Calculated properties

Within hybrid DFT (HSE06), Sn3SiGe2N8 [Cm] is found to have a volume of 11.1 Å³/atom.
Within SevenNet-0+D3(BJ) (machine-learned potential), a Ba2CdZnO2S2(11-20) slab [P3m1] (film thickness 4.1 Å) is found to have a surface formation energy of 0.56 J m-2.
Within rVV10, palladium replacing zirconium in zirconium pentatelluride [Cmcm] (on 1 of 6 sublattice sites) is found to have an energy of substitution of 3.31 eV.
Within DFT (LDA), boron replacing germanium (site 3 of 4) in a sheet of ordered GeS0.25Se0.75 (on 1 of 16 sublattice sites) is found to have a WF of 3.91 eV.
A neutral magnesium antisite on the gold site (site 1 of 2) in intermetallic MgNiAu6 [P4/mmm] (32-atom cell, chemical potentials of the pure elements) was studied in DFT (r2SCAN), where its defect formation energy equals -1.05 eV.
Within WC, SrTe3 (strontium telluride) [P-42_1m] is found to have a directionally averaged hole effective mass (harmonic mean) of 0.711 mₑ and a median optical transition energy of 2.111 eV.
Within mBEEF, germanium replacing iron in LiFeSi2O6 [C2/c] (on 1 of 4 sublattice sites) (remark: not the ground state) is found to have a net spin magnetisation per cell of 14 Bohr magnetons and a highest spin magnetic moment among all atomic sites of 4.114 Bohr magnetons.
Within DFT-PBEsol, chromium replacing indium in orthorhombic indium monosulfide [Pnnm] (on 1 of 16 sublattice sites) is found to have a net spin magnetisation per cell of 3 Bohr magnetons and a highest spin magnetic moment among all atomic sites of 2.673 Bohr magnetons.